Compound  Space group  Case  Functional  Voronoi spin population of the atom [electrons]
diamond cubic Si  Fd-3m  Ge on Si's site next to interstitial Cr, charge +1, spin 5/2, about C2v symmetry, nucleus: Si with 4 Si at 2.33 to 2.35 Å, 4.82 Å from the atom with the most spin, mean of 2 alike  PBEsol on HSE06 geometries  0.024